First-principles data

Task: estimate the r2SCAN+D3(BJ)-ATM result for MoYO<sub>3</sub> (Pnma) (remark: not the ground state).
Answer: net spin moment 0.60 Bohr magnetons per atom

Task: estimate the r2SCAN+rVV10 result for NiCuV (P-6m2) (cell parameters taken from VPtNi) (remark: doubtful).
Answer: net spin moment 0.09 Bohr magnetons per atom

Task: estimate the HSE12 result for Sc3CuIn2 (P4/mmm).
Answer: net spin moment 0.06 Bohr magnetons per atom

Q: What does DFT (r2SCAN) give for Rh<sub>4</sub>Cr (I4/m) (-0.5% [100] uniaxial strain)?
A: The net spin moment is 0.35 Bohr magnetons per atom.